a free-standing (011) film of 8 cation layers cut from monoclinic (P21/c) HfO2, in-plane lattice relaxed, with areas as cut, bare / r²SCAN on r²SCAN+rVV10 geometries (remark: not checked against measurements) / γ_surf (mean of both faces): 1.7 J/m^2 / energy with respect to the bulk monoclinic (P21/c) phase: 502.3 meV per cation / size of the vacuum-level shift from one face to the other: 0.01 eV
free-standing (-111) slab of monoclinic (P21/c) Hf₀.₅Zr₀.₅O₂ with 5 cation layers, Hf/Zr/Hf/Zr plane sequence, bare faces / r²SCAN on r²SCAN+rVV10 geometries (remark: not checked against measurements) / γ_surf (mean of both faces): 1.2 J/m^2 / energy with respect to the bulk monoclinic (P21/c) phase: 328.3 meV per cation / size of the vacuum-level shift from one face to the other: 0.00 eV